When gas-phase ReF₅ fragmenting into ReF₄ and atomic fluorine is calculated with r2SCAN-D4//ωB97X-D3(BJ) (remark: not checked against measurements), the bond dissociation energy at 0 K is 4.25 eV.